First-principles data

- Cu4P3Se4 in #2: PET-OMAD-S (machine-learned potential) V/N 19.3 Å³/atom